Calculated properties

compound	symmetry	case	method	remark	vacuum work function [eV]
CaNiAgGe (100) surface	P4/nmm	d_slab = 5.9 Å	PBEsol	-	3.20
AuSn4Sb (001) surface	C2/c	d_slab = 5.9 Å	PBEsol	-	4.30
TaRu3Ge2 (101) surface	P4/mmm	d_slab = 11.4 Å	HSE06	-	4.59
IrSnSe	P21/c	(001) surface, 8.9 Å film	PBEsol	-	4.75
U2PN2 (10-11) surface	P-3m1	d_slab = 8.7 Å	optPBE-vdW	-	2.64
SrAu5Zn	-	(100) thin film, thickness of about 11 Å, with substitution of the outermost Au by Pt	MS-B86bl	-	4.62
ZrIrGa2 (001) surface	Cmcm	d_slab = 12.8 Å	r2SCAN+rVV10	-	4.39
ordered Ga0.5Al0.5Se	-	point defect Bi_Se (next to 3 Ga) in a sheet, with 12.5% bismuth	vdW-DF2	doubtful	4.83
HfNiGa	P-62m	(10-10) surface, 11.8 Å film	optB88-vdW	-	4.22
InSb	-	(110) thin film, thickness of about 8 Å, with substitution of the outermost Sb by As	HISS	doubtful: this k-mesh is coarse for a metal	5.05
InAuCuBi	P3m1	(11-20) surface, 4.3 Å film	r2SCAN+SOC	-	4.46
La2Rh2Pd (100) surface	P4/mbm	d_slab = 11.0 Å	r2SCAN+SOC	-	3.05